- Ta3AuC2 in P-3m1, (0001) face: r2SCAN meta-GGA work function 5.01 eV
- Sr6Mg2Sb2Te5 in R-3m, neutral Te monovacancy (VTe), tellurium-rich environment: r²SCAN+rVV10 E_f 4.68 eV
- NiAg2Zn5 in Amm2: DFT-LDA ΔHf -0.08 eV/atom
- GaAlSeS2 in P-3m1: HSE06 hybrid DFT calculated energy band gap 2.83 eV
- Gd2BiO2 in I4/mmm: r²SCAN+rVV10 ΔHf -2.91 eV/atom
- beta′-arsenic telluride: r²SCAN+rVV10 magnetization M 0.00 Bohr magnetons per atom
- LuGe2O5F in Pnma: r2SCAN meta-GGA V/N 10.5 A^3/atom
- WSi2N4 in R3m, C on N's site: the study of a defect (r²SCAN+rVV10, against HSE06's band edges) ΔHf of the defect at EF = E_VBM + Eg/2 in its most favorable growth limit 1.13 eV